First-principles data

compound & symmetry & system & lab value & method & remark & result \\
\hline
trigonal Ge$_{2}$CuS$_{3}$ & P$\bar{3}$m1 & - & - & r²SCAN & - & density of states within about 0.2 eV of the Fermi energy 0.369 states/eV per atom \\
trigonal PbGe$_{3}$C$_{2}$ & P3m1 & - & - & SCAN & doubtful & density of states within about 0.2 eV of the Fermi energy 0.109 states/eV per atom \\
Co7PtNi2 & P3m1 & - & - & GGA-PBEsol & - & density of states within about 0.2 eV of the Fermi energy 0.888 states/eV per atom; spin polarization ratio near the Fermi energy -63.77 %; maximum local spin moment 1.717 Bohr magnetons \\
tetragonal Hf$_{4}$Nb$_{4}$Mo & I4/mmm & +2.4% axial strain in the [100] direction & - & GGA-PBEsol & - & density of states within about 0.2 eV of the Fermi energy 1.463 states/eV per atom; energy relative to the unstrained structure 4.748 meV atom⁻¹; uniaxial stress σ (positive in tension) 3.562 GPa \\
trigonal Cu$_{2}$AsCl & P3m1 & at p = 4.5 GPa & - & GGA-PBEsol & - & density of states within about 0.2 eV of the Fermi energy 0.345 states/eV per atom; Fermi velocity averaged over the Fermi surface 5.334 10⁵ m/s \\
orthorhombic Ba$_{3}$Mn$_{2}$O$_{5}$ & Immm & - & - & r²SCAN & - & density of states within about 0.2 eV of the Fermi energy 0.136 states/eV per atom; spin polarization ratio near the Fermi energy 12.00 %; maximum local spin moment 3.502 Bohr magnetons \\
hexagonal WC & P-6m2 & +1.5% biaxial strain in the (11-20) plane & - & r²SCAN & - & density of states within about 0.2 eV of the Fermi energy 0.124 states/eV per atom; energy relative to the unstrained structure 13.13 meV atom⁻¹; average in-plane normal stress (+ tensile, − compressive) 13.32 GPa \\
hexagonal CaPt$_{6}$B$_{2}$ & P6/mmm & at p = 1.5 GPa & - & GGA-PBEsol & - & density of states within about 0.2 eV of the Fermi energy 0.298 states/eV per atom \\
cubic Sc$_{3}$AlO & Pm$\bar{3}$m & - & - & HSE03 & - & density of states within about 0.2 eV of the Fermi energy 0.557 states/eV per atom \\
cubic SrNbO$_{3}$ & - & - & - & r²SCAN & - & density of states within about 0.2 eV of the Fermi energy 0.244 states/eV per atom \\
orthorhombic MnFe$_{3}$PtNi$_{3}$ & Imm2 & (001) biaxial strain, ε$_{∥}$ = +1%, ε$_{⊥}$ = 0 & - & vdW-DF2 & - & density of states within about 0.2 eV of the Fermi energy 1.071 states/eV per atom; spin polarization ratio near the Fermi energy -27.93 %; maximum local spin moment 3.081 Bohr magnetons \\
trigonal CaMgCo$_{2}$Si$_{2}$ & P$\bar{3}$m1 & at p = 9 GPa & - & GGA-PBEsol & - & density of states within about 0.2 eV of the Fermi energy 0.678 states/eV per atom; spin polarization ratio near the Fermi energy -1.43 %; maximum local spin moment 0.076 Bohr magnetons \\
tetragonal Ti$_{3}$HfCN$_{3}$ & P4/mmm & +1.5% axial strain in the [110] direction & - & r²SCAN & - & density of states within about 0.2 eV of the Fermi energy 0.383 states/eV per atom; energy relative to the unstrained structure 3.418 meV atom⁻¹; uniaxial stress σ (positive in tension) 6.881 GPa \\
orthorhombic Rh$_{2}$Ir$_{3}$Pt$_{3}$ & C222 & - & - & GGA-PBEsol & - & density of states within about 0.2 eV of the Fermi energy 1.242 states/eV per atom \\
Ni7Pt2 & P-62m & - & - & BLYP & - & density of states within about 0.2 eV of the Fermi energy 1.742 states/eV per atom; spin polarization ratio near the Fermi energy -75.58 %; maximum local spin moment 0.751 Bohr magnetons \\
tetragonal Ti$_{4}$NbMoNi$_{2}$ & P4/mmm & - & - & DFT-LDA & - & density of states within about 0.2 eV of the Fermi energy 1.005 states/eV per atom \\
trigonal Ta$_{3}$W$_{2}$CN$_{4}$ & P3m1 & fixed Ta$_{3}$Zr$_{2}$CN$_{4}$ cell & - & r²SCAN & - & density of states within about 0.2 eV of the Fermi energy 0.208 states/eV per atom; shear modulus (VRH average) 190.4 GPa; modulus of elasticity (Hill average) 458.5 GPa; elastic stiffness coefficient c$_{11}$ 505.5 GPa; elastic stiffness coefficient c$_{12}$ 122.7 GPa; elastic stiffness coefficient c$_{13}$ 100.6 GPa \\
orthorhombic TiNb & Pmmn & - & Ti0.5Nb0.5 (alloy, Im-3m): Young's modulus 85 GPa (polycrystal, annealed 800 °C and water quenched) & GGA-PBEsol & - & density of states within about 0.2 eV of the Fermi energy 1.710 states/eV per atom; shear modulus (VRH average) 15.21 GPa; modulus of elasticity (Hill average) 44.03 GPa; Poisson's ratio from the Hill-averaged bulk and shear moduli 0.448; polycrystalline longitudinal sound velocity 4.826 km s⁻¹; polycrystalline transverse sound velocity 1.486 km s⁻¹ \\
orthorhombic Sc$_{5}$AsBi$_{4}$ & Immm & - & - & r²SCAN & - & density of states within about 0.2 eV of the Fermi energy 0.167 states/eV per atom \\
rhombohedral SiGe$_{8}$C & R3m & - & - & r²SCAN & doubtful: the k-mesh, or the interpolation on it, may be too coarse & density of states within about 0.2 eV of the Fermi energy 0.060 states/eV per atom \\
tetragonal CoPtPdNi$_{5}$ & P4/mmm & +0.5% axial strain in the [110] direction & - & GGA-PBEsol & - & density of states within about 0.2 eV of the Fermi energy 1.413 states/eV per atom; spin polarization ratio near the Fermi energy -69.44 %; maximum local spin moment 1.864 Bohr magnetons; energy relative to the unstrained structure 0.202 meV atom⁻¹; uniaxial stress σ (positive in tension) 1.179 GPa \\
orthorhombic VRh & Cmmm & (001) in-plane biaxial strain of -1% & - & MGGAC & - & density of states within about 0.2 eV of the Fermi energy 0.523 states/eV per atom; Fermi velocity averaged over the Fermi surface 3.394 10⁵ m/s \\
tetragonal UNi$_{5}$Si$_{3}$ & P4/mmm & - & - & GGA-PBEsol & doubtful & density of states within about 0.2 eV of the Fermi energy 1.359 states/eV per atom; maximum local spin moment 1.785 Bohr magnetons \\
Fe2Rh5Pt & I4/mmm & +1.5% biaxial strain in the (001) plane & - & r²SCAN & - & density of states within about 0.2 eV of the Fermi energy 0.755 states/eV per atom; spin polarization ratio near the Fermi energy -5.05 %; maximum local spin moment 3.373 Bohr magnetons; energy relative to the unstrained structure 5.471 meV atom⁻¹; average in-plane normal stress (+ tensile, − compressive) 4.306 GPa \\
CrB-type niobium monoboride & - & (001) in-plane biaxial strain of +0.75% & - & AM05 & - & density of states within about 0.2 eV of the Fermi energy 0.252 states/eV per atom; Fermi velocity averaged over the Fermi surface 5.780 10⁵ m/s \\
tetragonal In$_{3}$Sb$_{2}$As & I4/mmm & +0.8% axial strain in the [110] direction & - & AM05 & - & density of states within about 0.2 eV of the Fermi energy 0.582 states/eV per atom \\
V6PdPt & Pm-3 & - & - & GGA-PBEsol & - & density of states within about 0.2 eV of the Fermi energy 1.470 states/eV per atom \\
orthorhombic NbRuIrCu & Pmmm & (001) in-plane biaxial strain of +1.2% & - & revTPSS & - & density of states within about 0.2 eV of the Fermi energy 0.910 states/eV per atom; Fermi velocity averaged over the Fermi surface 2.933 10⁵ m/s; energy relative to the unstrained structure 4.429 meV atom⁻¹; average in-plane normal stress (+ tensile, − compressive) 4.333 GPa \\
LuCuNiGe2 & I-4m2 & - & - & DFT-LDA & - & density of states within about 0.2 eV of the Fermi energy 0.373 states/eV per atom \\
tetragonal MnPt$_{3}$Ni$_{4}$ & P4/mmm & (001) in-plane biaxial strain of -1% & - & GGA-PBEsol & not the ground state & density of states within about 0.2 eV of the Fermi energy 1.443 states/eV per atom; spin polarization ratio near the Fermi energy -22.01 %; maximum local spin moment 3.315 Bohr magnetons; spin-orbit-induced magnetic anisotropy energy (positive for an easy axis) 0.235 meV atom⁻¹; K$_{MCA}$ (> 0 for an easy axis) 3.015 MJ/m³; orbital moment m$_{orb}$ of the most strongly magnetic element 0.006 Bohr magnetons \\
trigonal ZnAsP & P3m1 & - & - & DFT-LDA & - & density of states within about 0.2 eV of the Fermi energy 0.325 states/eV per atom; Fermi velocity averaged over the Fermi surface 9.119 10⁵ m/s \\
tetragonal Fe$_{6}$GaTl & P4/mmm & (001) in-plane biaxial strain of +1.5% & - & HSE & - & density of states within about 0.2 eV of the Fermi energy 0.379 states/eV per atom; spin polarization ratio near the Fermi energy -36.78 %; maximum local spin moment 3.000 Bohr magnetons \\